Simulation summary

| compound | system | functional | remark | log10(kf/s⁻¹) at 100 °C starting from the adsorbed pre-reaction complex | log10(kf/s⁻¹) at 200 °C starting from the adsorbed pre-reaction complex | log10(kf/s⁻¹) at 300 °C starting from the adsorbed pre-reaction complex | log10(kf/s⁻¹) at 400 °C starting from the adsorbed pre-reaction complex |
|---|---|---|---|---|---|---|---|
| (101)-oriented alpha-cristobalite SiO2 with a silanol number of 4.9 OH/nm2 (all single silanols) | reaction O-H* + Ta(NtBu)(NMe2)3 → O-Ta(NtBu)(NMe2)2* + HNMe2 (first ligand exchange), 1.63 nm² surface cell | transition-state theory on HSE06-D3(BJ)//r2SCAN+rVV10 with a ωB97M-V cluster correction | r2SCAN+rVV10 missed its lab check on barriers; a barrierless path may exist; a lower path may exist | 10.8 | 11.1 | 11.4 | 11.5 |